According to r2SCAN meta-GGA, Na2Li2MgTl5 (P4/mbm) has a ρ of 7.42 g/cm3, a formation energy ΔEcp relative to the most competing phases of 58 meV/atom, an E_coh of 1.87 eV atom⁻¹ and a density of states at the Fermi energy of 0.42 per eV per atom.

According to r2SCAN meta-GGA, monoclinic Zr3C2 (C2/m, monoclinic) has a ρ of 6.28 g/cm3, a formation energy ΔEcp relative to the most competing phases of -15 meV/atom, an E_coh of 7.34 eV atom⁻¹ and a density of states at the Fermi energy of 0.38 per eV per atom.

At the r²SCAN+rVV10 level, monoclinic BaAg2Sb2 (C2/m, monoclinic) shows a ρ of 7.36 g/cm3, an E_coh of 3.41 eV atom⁻¹ and a density of states at the Fermi energy of 0.169 per eV per atom.

At the r2SCAN meta-GGA level, tetragonal Li8Ca3MgF16 (P4mm, tetragonal) shows a ρ of 2.93 g/cm3, a formation energy ΔEcp relative to the most competing phases of 28 meV/atom and an E_coh of 4.80 eV atom⁻¹.

According to r²SCAN+U, CrTiO3 (Pna21) has a ρ of 4.96 g/cm3.

According to r2SCAN meta-GGA, orthorhombic V2Ni3P3 (Amm2, orthorhombic) has a ρ of 6.09 g/cm3, a formation energy ΔEcp relative to the most competing phases of -9 meV/atom, an E_coh of 4.94 eV atom⁻¹ and a density of states at the Fermi energy of 0.27 per eV per atom.

According to DFT (PBEsol), tetragonal Mg2ZnIn (P4/mmm, tetragonal) has a ρ of 4.78 g/cm3 and a density of states at the Fermi energy of 0.37 per eV per atom.

According to r2SCAN meta-GGA, tetragonal BaCd2As2 (I4/mmm, tetragonal) has a ρ of 6.39 g/cm3, a formation energy ΔEcp relative to the most competing phases of 65 meV/atom and an E_coh of 2.73 eV atom⁻¹.